First-principles data

[RPBE-D3//r2SCAN+rVV10] MoCl₅(ads) on dehydrated amorphous SiO₂, 1.4 free OH per 100 Å², strained Si exposed, coverage 0.69 per nm², intact (remark: the same calculation in r2SCAN+rVV10 missed its lab check; one small patch, and a learned potential made the glass; the surface is metastable, as it has a lower form; at best metastable, as a reacted form is lower in r2SCAN+rVV10): adsorption energy, negative when adsorption is favourable = -0.67 eV
[LAK on r2SCAN geometries] amorphous InGaZnO4, O atom (bonded to 2 In and 1 Ga; 3.25 Å from the defect) at an O vacancy (charge 0; the missing O was bonded to 2 In, 1 Ga and 1 Zn; nearest metals Ga at 1.4 Å, In at 2.0 Å, Zn at 2.5 Å, In at 2.7 Å and Zn at 3.2 Å) (remark: such values missed their lab check; a learned potential made the glass): ¹⁷O quadrupole coupling C_Q (eQV_zz/h) = 5.51 MHz